According to r²SCAN on r²SCAN+rVV10 geometries, the reaction Nb-O + NH3 → Nb-NH2 + H-O of one molecule with one Nb-O bond in Nb$_2$O$_5$ (amorphous) (at the bond with the lowest transition state found) (remark: barely checked against measurements; a learned potential made the glass; probably about 0.2 eV too low, to judge by coupled cluster on molecules; the search is unsure in glasses with a metal) has an energy barrier relative to the most stable pre-reaction complex at the bond of 1.20 eV.
At the DFT-r2SCAN level, an O atom (neighbours Zn at 1.89 Å (which has 4 O), Zn at 1.93 Å (4 O), Zn at 1.98 Å (4 O), Zn at 2.07 Å (4 O); 3.54 Å from the defect) at an O vacancy holding two H (charge 0; as two H on metals; the missing O was bonded to 1 Ga and 3 Zn; nearest metals Ga at 1.8 Å, Zn at 2.1 Å, Zn at 2.2 Å, Zn at 3.1 Å and Zn at 3.2 Å) in amorphous gallium-zinc oxide (1:2 Ga:Zn) (remark: such values missed their lab check; a learned potential made the glass; includes a lasting rearrangement of the glass) shows a ¹⁷O NMR quadrupolar coupling parameter C_Q of 1.89 MHz and a quadrupolar asymmetry of 0.73.